AuAl2 (gold dialuminide) (Fm-3m), Au-on-Al antisite defect (Au_Al) by r²SCAN + dilute-defect thermodynamics (remark: not checked against measurements) => low-T effective defect formation energy, E_f^eff, for the on-stoichiometry crystal 1.39 eV
W5Si3 (pentatungsten trisilicide) (I4/mcm), W-on-Si antisite defect (W_Si), the 8h Si site by r²SCAN + dilute-defect thermodynamics (remark: not checked against measurements) => low-T effective defect formation energy, E_f^eff, for the on-stoichiometry crystal 0.51 eV
Al2Sc (Fd-3m), Al-on-Sc antisite defect (Al_Sc) by r²SCAN + dilute-defect thermodynamics (remark: not checked against measurements) => low-T effective defect formation energy, E_f^eff, for the on-stoichiometry crystal 1.59 eV
RuAl (ruthenium monoaluminide) (Pm-3m), Al vacancy (V_Al) by r²SCAN + dilute-defect thermodynamics (remark: not checked against measurements; it's magnetic in only some functionals) => low-T effective defect formation energy, E_f^eff, for the on-stoichiometry crystal 3.31 eV
Hf2Si (I4/mcm), interstitial Si by r²SCAN + dilute-defect thermodynamics (remark: not checked against measurements) => low-T effective defect formation energy, E_f^eff, for the on-stoichiometry crystal 4.78 eV
RhSi (rhodium monosilicide) (P2_13), Rh vacancy (V_Rh) by PBEsol + dilute-defect thermodynamics (remark: not checked against measurements) => low-T effective defect formation energy, E_f^eff, for the on-stoichiometry crystal 1.29 eV
Al8Mo3 (C2/m), Mo vacancy, the 2a Mo site, cell with β = 101° by RPBE + dilute-defect thermodynamics (remark: not checked against measurements) => low-T effective defect formation energy, E_f^eff, for the on-stoichiometry crystal 1.54 eV
Zr3Al (Pm-3m), Al vacancy by PBEsol + dilute-defect thermodynamics (remark: not checked against measurements) => low-T effective defect formation energy, E_f^eff, for the on-stoichiometry crystal 2.25 eV
Al3Ni (Pnma), interstitial Al, having pushed one Ni off its site by r²SCAN + dilute-defect thermodynamics (remark: not checked against measurements) => low-T effective defect formation energy, E_f^eff, for the on-stoichiometry crystal 2.10 eV